Calculated properties

ordered RbAuSe₀.₂₅S₀.₇₅ in No. 44 by DFT-PBEsol => average electron effective mass 0.39 m_e
tantalum niobium germanide TaNbGe in No. 69 by DFT-PBEsol => density of states within about 0.2 eV of the Fermi energy 0.632 states/eV per atom
Cd₃S₂Te₄Zn₃ in No. 8, +1.5% biaxial strain parallel to (001) by mTASK => computed bandgap energy 1.55 eV
HgInF5 in Cmcm by DFT-PBEsol => G_VRH 15.81 GPa, E_VRH 43.77 GPa, Γ-point frequency of the computational cell's topmost phonon branch 501.5 cm-1, VRH Poisson's ratio 0.385, longitudinal sound velocity vl (polycrystalline) 3.555 km s⁻¹, polycrystalline shear wave velocity 1.539 km s⁻¹
N₃PSc₄ in No. 221 by DFT-r2SCAN => Γ-point frequency of the computational cell's topmost phonon branch 540.2 cm-1
ordered CdSe₀.₆Te₀.₄ in No. 44, at the lattice parameters of Hg₅Se₃Te₂ by DFT-r2SCAN (remark: without LO-TO splitting) => highest-frequency Γ mode without LO–TO splitting 184 cm-1
Rb2TlSbO4 in Imm2 by r2SCAN+D3(BJ)-ATM => lowest ω_opt(Γ) (< 0 if imaginary) -44.84 cm-1, mean electronic dielectric constant ε∞ 3.388, mean long-wavelength refractive index 1.841
barium bismuth chloride Ba₄BiCl₅ in No. 71 by DFT-r2SCAN => εs 9.1
cesium lanthanum oxide CsLaO₂ in No. 166 by TPSSh => computed minimum vertical band gap 3.578 eV
YPd intermetallic in No. 63 by DFT-PBEsol => volume 21.6 Å³/atom
strontium thorium lithium sulfide Sr₂ThLi₂S₅ in No. 12 by SG4 (remark: doubtful) => harmonic mean of the directional hole effective masses 0.665 m_e
Mg2Si2As3P in C2 by DFT-r2SCAN => formation energy from the elements -0.45 eV/atom